PET-OMat-S (machine-learned potential) gives ordered Zn0.25Cd0.25Hg0.5Se0.25S0.5Te0.25 (space group #6) an energy of formation of -0.36 eV per atom.

SevenNet-l3i5 (machine-learned potential) predicts that ZnZr3 (space group #59) has an energy of formation of -0.10 eV per atom.

r2SCAN+rVV10 predicts that Sb2Te3 (space group #11) has an energy of formation of -0.09 eV per atom. In the lab, Sb2Te3 (rhombohedral, R-3m) shows a formation enthalpy of -56.5 kJ/mol, or -0.117 eV/atom (298 K).

LDA gives ordered NbS1.25Se0.75 (space group #156) (remark: doubtful: it includes the strain energy of another functional's geometry) an energy of formation of -1.06 eV per atom.

GGA-PBEsol predicts that ScPdAg4 (space group #216) has an energy of formation of -0.12 eV per atom.

GGA-PBEsol gives anhydrite (CaSO4) (space group #63) an energy of formation of -2.31 eV per atom. Experiment gives CaSO4 (Cmcm) a formation enthalpy of -1434.1 kJ/mol (insoluble anhydrite, 298.15 K).

r²SCAN predicts that Ag3Au3TaNbS8 (space group C222) has an energy of formation of -0.50 eV per atom.

SOGGA gives FeCoS2 (space group P-4m2) (remark: doubtful: it includes the strain energy of another functional's geometry) an energy of formation of -0.58 eV per atom.

MS-B86bl gives RhSn2 (space group #225) an energy of formation of -0.48 eV per atom.

PBEsol+D3 predicts that Al3As2Bi (space group #44) (remark: doubtful: it includes the strain energy of another functional's geometry) has an energy of formation of -0.21 eV per atom.

BEEF-vdW gives AlGa3N3As (space group #8) an energy of formation of -0.29 eV per atom.

HSE gives Hf2TaMo3 (space group #99) an energy of formation of -0.05 eV per atom.

MS-B86bl predicts that Cr2Mn3Al (space group #123) has an energy of formation of -0.05 eV per atom.

GGA-PBEsol gives Ca2AlNbO6 (space group #225) an energy of formation of -3.04 eV per atom.

r2SCAN+D3(BJ) gives HfZr2Se5S (space group #8) an energy of formation of -1.62 eV per atom.

rMS-RPBEl gives ordered LaSb0.5As0.5 (space group #166) an energy of formation of -1.45 eV per atom.

mBEEF predicts that PtNi2Si4 (space group #166) has an energy of formation of -0.46 eV per atom.

HSE gives ReFePd (space group #156) (remark: not the ground state; doubtful) an energy of formation of 0.76 eV per atom.

GGA-PBEsol gives Sc2Ni2Pb (space group #71) an energy of formation of -0.43 eV per atom.

r²SCAN gives ZrSc3Au4 (space group #107) an energy of formation of -0.65 eV per atom.

LDA gives ordered HgS0.25Se0.25Te0.5 (space group #160) (remark: doubtful: it includes the strain energy of another functional's geometry) an energy of formation of -0.14 eV per atom.

revTPSS gives Nb2Mo2Se5Te3 (space group P3m1) (remark: doubtful: it includes the strain energy of another functional's geometry) an energy of formation of -0.60 eV per atom.

r²SCAN predicts that ordered MgTe0.2Se0.8 (space group #71) has an energy of formation of -1.34 eV per atom.

PET-MAD-S 1.6+D3(BJ) (machine-learned potential) predicts that Cs2AgRhF6 (space group #225) has an energy of formation of -2.30 eV per atom.